Computed values

CsRbNi2Cl6 (P-6m2) by DFT-r2SCAN (remark: doubtful) -> mean electron mass 4.42 m_e
Zr3TaC4 (#221) by MACE-MPA-0 (machine-learned potential) -> highest zone-centre vibration of the computed cell 581.7 cm⁻¹, energy of mixing from TaC and ZrC in the Fm-3m structure -6.795 meV/atom
SnGe2SiO8 (P-1) by DFT-PBEsol -> mean electron mass 0.26 m_e
InGaPAs (R3m), (11-20) surface, 6.2 Å film by SCAN -> electron affinity 4.61 eV
Al3NPAs (#156), tellurium-for-phosphorus substitution, 1 in 4 by DFT-PBEsol (remark: doubtful) -> net spin moment of the cell 0.326 μB, largest spin moment on one atom 0.022 μB
ordered SnS1.5Se0.5 (#6), isolated sheet, 1 layer by r2SCAN+rVV10 (remark: doubtful) -> ionization energy 6.55 eV
InGaZnO4 (#160), fluorine-for-oxygen substitution (next to 1 Ga and 3 Zn), 25% F by AM05 -> calculated widest gap near the Fermi level 0.874 eV, calculated gap between filled and empty levels 0.000 eV; vs experimental value: undoped InGaZnO4 (R-3m): band gap 3.5 eV (single crystal)
BaSrTi2O6 (#225) by HSEsol (remark: doubtful: it includes the strain energy of another functional's geometry) -> energy of mixing from SrTiO3 and BaTiO3 in the I4/mcm structure 8.389 meV/atom
LiAlO2 (#92), (001) surface plane, 7.8 Å film by HSE06@PBE -> ionization energy 7.63 eV
CuO (P42/mmc), Cl substituting for O, 1 in 16 by DFT-PBEsol (remark: doubtful) -> substitution energy 1.84 eV
SiC (#119), neutral antisite carbon on the silicon sublattice, under +1% of biaxial strain in the (001) plane, 32-atom cell by DFT-PBEsol -> calculated widest gap near the Fermi level 1.092 eV, calculated gap between filled and empty levels 1.092 eV; vs experimental value: undoped SiC (phase not stated): band gap 3.26 eV
Ga3NO3 (#176), (0001) surface plane, 7.8 Å film by DFT-PBEsol -> ionization energy 5.36 eV
scheelite-type NaO4I, (001) surface plane, 8.5 Å film by DFT (LDA) -> electron affinity 6.43 eV
TlInSe2 (#140), (101) surface plane, 5.1 Å film by DFT-PBEsol -> ionization energy 5.27 eV
Cu2H (#12), neutral interstitial boron atom, 36-atom cell by DFT-r2SCAN -> largest shift of a host atom 0.215 Å
Ba4Mg2In2SiGe3 (#42) by PET-MAD-S 1.6 (machine-learned potential) -> energy of formation -0.56 eV/atom
YSc2Ga2N5 (#166) by r2SCAN+SOC -> calculated widest gap near the Fermi level 1.374 eV, calculated gap between filled and empty levels 1.374 eV
KInS2 (R-3m), (11-20) surface, 7.9 Å film by DFT-r2SCAN -> calculated smallest direct gap 3.034 eV
ordered Sb2Se0.5Te2.5 (#12), (010) surface plane, 6.3 Å film by DFT-HSE06 (remark: doubtful: the step to a band edge, which was taken from another method's bands, may not hold here) -> calculated band gap 0.17 eV
Zr3Te2S (R32), neutral Zr interstitial, 24-atom cell, from the pure elements by DFT (LDA) (remark: doubtful: it includes the strain energy of another functional's geometry) -> defect formation energy 2.83 eV
ferroelectric NaNO2, tungsten-for-sodium substitution, 1 in 8 by DFT-PBEsol -> lattice constant a 3.417 Å, lattice constant b 5.361 Å, lattice constant c 5.385 Å, mean distance from the doped site to its 7 nearest neighbours 2.077 Å, change in volume per atom -7.000 %
ScAgP2S6 (#163), isolated sheet, 2 layers by DFT (LDA) -> ionization energy 6.31 eV
MnCoNi (P3m1), (11-20) surface, 4.9 Å film by DFT-PBEsol (remark: doubtful) -> work function 4.37 eV
Ag (#225), substitutional gold impurity, 1 in 27 by DFT-PBE (remark: doubtful) -> density of states within about 0.4 eV of the Fermi level 0.267 states/eV per atom